Computed values

When PbGa2S4 (P4/nbm, tetragonal) (temperature: 300) is calculated with Boltzmann equation in PET-MAD, on a structure that the potential relaxed and DFT didn't, the avg. phonon linewidth/frequency (300 K, BTE, ML potential) is 8.63 %.
We ran r2SCAN+rVV10 on ordered GeTe0.875Se0.125 (R3m, rhombohedral) and found that its shear modulus is 28 GPa and its modulus of elasticity is 66 GPa.
When La5AsTe4 (Immm) is calculated with r2SCAN, the phonon-limited resistivity at room temperature along the most conductive direction (r2SCAN) is 26.18 uOhm cm, the resistivity anisotropy ρ_max/ρ_min (r2SCAN) is 1.09, the phonon-limited resistivity at 77 K from the Ziman formula (r2SCAN) is 5.77 uOhm cm, the r2SCAN phonon-limited TCR at room temperature is 0.344 % per K, the electron transport lifetime τ_tr at room temperature (Drude model, r2SCAN) is 9.2 fs and the intraband plasma energy at the r2SCAN level is 4.39 eV.
When TaNi4Al3 (Im-3m, cubic) is calculated with r2SCAN, at 300 K with vibrations, the mean atomic volume at room temperature (r²SCAN, lattice vibrations included) is 12.71 Å3/atom.
We ran r2SCAN on Nb4Ru (10-10) (R-3m, rhombohedral) and found that its surface energy σ is 2.7 J/m^2.
When CuRuO4 (Pnc2, orthorhombic) (no spin) is calculated with r2SCAN, the mean atomic volume is 10 Å3/atom.
When Pr2CF2 (P-3m1, trigonal) is calculated with the Bethe-Salpeter equation for an X-ray absorption spectrum (on r2SCAN's bands), the BSE absorption cross-section at the first C K-edge peak is 2.60 Mb.
We ran r2SCAN on Hf4CN3 (R-3m, rhombohedral) and found that its phonon-limited resistivity at room temperature along the most conductive direction (r2SCAN) is 14.82 uOhm cm.
We ran r2SCAN on Ti2Pd2Au (Cmcm, orthorhombic) and found that its density is 10.56 g cm⁻³, its energy relative to competing phases is 22 meV per atom, its E_coh per atom is 4.76 eV per atom and its electronic density of states at the Fermi level N(E_F) is 0.54 per eV per atom.
We ran HSE06 on beta-chromium orthophosphate (Cmcm, orthorhombic) and found that its Λ at κ_cum/κ_L = 0.5 (HSE06 phonon BTE, 300 K) is 70.3 nm and its relative contribution of four-phonon processes to the scattering of heat-carrying modes at room temperature, from the Boltzmann transport equation with HSE06 is 2.8 %.
We ran isotropic Eliashberg theory in r2SCAN on SrGa3Ge (I4mm, tetragonal) and found that its isotropic Eliashberg T_c is 0.7 K.
We ran Boltzmann equation in r2SCAN on Zn2Ge2AsP3 (C2) and found that its off-diagonal share of the lattice thermal conductivity at room temperature from r2SCAN Boltzmann transport is 0.31 %, its lattice thermal conductivity anisotropy ratio κ_max/κ_min at room temperature (BTE, r2SCAN) is 1.21, its minimum principal component of κ_ph(300 K) from the BTE at the r²SCAN level is 25.53 W/(m·K), its mean relative phonon linewidth at room temperature (BTE, r2SCAN) is 0.71 % and its BTE-calculated mean phonon thermal conductivity κ_ph at room temperature using the r²SCAN functional is 28.01 W/(m·K).